With harmonic transition-state theory on r2SCAN+rVV10//rev-vdW-DF2, we obtain for the reaction AlI3* → AlI2* + I* on Al/Co-terminated CoAl(110) precovered with 3.3 PF3 per nm² (0.91 nm² cell) (remark: the same calculation in rev-vdW-DF2 missed its lab check on clean surfaces' barriers; an adsorbed state may be short-lived; the layer rearranges into a higher form than its reference, and a lower one may exist; the slab's lower magnetic state isn't used; may be too fast, as any rise to the separated fragments isn't counted) a log10 kf(200 °C) in s⁻¹ of 10.2, a log10 kf(300 °C) in s⁻¹ of 10.6 and a log10 kf(400 °C) in s⁻¹ of 10.9.

With harmonic transition-state theory on RPBE//rev-vdW-DF2, we obtain for cyclo[CH2CH2CH2CH2CH2](ads) → cyclo[CH2CH2CH2CH2CH](ads) + H(ads) over Si-terminated Mo5Si3 (110) (remark: the reactant is unbound in this method, so this means little) a log10 kf(200 °C) in s⁻¹ of -2.7, a log10 kf(300 °C) in s⁻¹ of -0.2 and a log10 kf(400 °C) in s⁻¹ of 1.5.